A Zn atom (bonded to 4 O and 1 H; to 4 O without the defect; 2.16 Å from the defect) at interstitial H (charge -1; as H on metal; nearest metals Zn at 1.6 Å, Zn at 1.8 Å, Zn at 2.2 Å, Zn at 3.3 Å and Zn at 3.3 Å) in amorphous In-Zn oxide (In:Zn = 1:5) was studied in r2SCAN meta-GGA (remark: such values missed their lab check; a learned potential made the glass; usually not the lowest form at this charge; includes a lasting rearrangement of the glass), where its electric quadrupole interaction constant C_Q(⁶⁷Zn) equals 23.5 MHz and its quadrupolar asymmetry parameter η_Q equals 0.83. Within HSE06 on r²SCAN geometries, a Zn atom (bonded to 4 O; 3.45 Å from the defect) at interstitial H (charge -1; as H on metal; nearest metals Zn at 1.6 Å, Zn at 1.7 Å, Ga at 3.3 Å, Zn at 3.4 Å and Zn at 3.5 Å) in amorphous Ga-Zn oxide (Ga:Zn = 1:5) (remark: such values missed their lab check; a learned potential made the glass; usually not the lowest form at this charge; includes a lasting rearrangement of the glass; the sign means little, as η is near 1) is found to have an electric quadrupole interaction constant C_Q(⁶⁷Zn) of 22.9 MHz. Within r2SCAN meta-GGA, a Zn atom (bonded to 4 O; 2.52 Å from the defect) at interstitial H (charge -1; as a hydroxyl; nearest metals Ga at 2.4 Å, Zn at 2.4 Å, Zn at 2.5 Å, Zn at 2.6 Å and Zn at 2.7 Å) in a-GaZnO (Ga:Zn = 1:2) (remark: such values missed their lab check; a learned potential made the glass; metals trap two of the electrons, and in HSE06 such forms are almost never as stable as charge +1) is found to have an electric quadrupole interaction constant C_Q(⁶⁷Zn) of 18.5 MHz and a quadrupolar asymmetry parameter η_Q of 0.52.